When Nb4CoRh5 [P-1] is calculated with DFT (r2SCAN), the volume is 15.0 Å³ per atom.
We ran r2SCAN+rVV10 on Cs3La2ScSe6 [C2/m] and found that its volume is 33.4 Å³ per atom.
We ran DFT (r2SCAN) on Ca2Zn4In3Al [P-4m2] and found that its volume is 21.6 Å³ per atom.
We ran DFT (r2SCAN) on Sc2Fe2GeSiC [Cm] and found that its volume is 14.4 Å³ per atom.